Calculated properties

| compound | system | method | remark | interfacial Nb–Sr contact density (Nb in the film, Sr in the electrode) [per nm²] | d_min(Nb_film–Sr_electrode) [Å] | average length of interfacial contacts between Nb atoms of the film and Sr atoms of the electrode [Å] |
|---|---|---|---|---|---|---|
| tetragonal-phase (P4mm) PbTiO3(001) with SrO-terminated SrRuO3(001) top and bottom contacts shorted together | 17 cation planes thick, ending in TiO2, cubic perovskite SrRuO3 strained to fit the film, abrupt single-domain model, with Nb in place of all the outermost cations at its top interface, polarized away from the top interface, at the interface that the polarization points away from | r2SCAN+rVV10 | not checked against measurements | 26.6 | 3.51 | 3.51 |